DFT results

formula & system & functional & remark & distance from O to its nearest bonded Hf neighbour [Å] & O-Hf bond length (max) [Å] & O–Ta bond length to the adsorbate [Å] \\
\hline
bare (-111) surface of monoclinic HfO$_{2}$ & surface O atom (bonded to 2 Hf, and to Ta of the adsorbate; 0.2 Å above the adsorbate-free surface's top heavy atom) beside the adsorbed product of the step Ta(NMe2)5 → Ta(NMe2)4* + NMe2*, coverage 0.76 per nm² & r2SCAN+rVV10 & the product may have lower forms & 2.23 & 2.25 & 1.98 \\